First-principles data

Crystal; Symmetry; Functional; Remark; Energy of mixing from SnGe2SiTe8 and SnGe2SiS8 in the P-4 structure [meV/atom]
triclinic Ge2 S6 Si1 Sn1 Te2; P1; PBEsol+D3(BJ); doubtful: it includes the strain energy of another functional's geometry; 22.92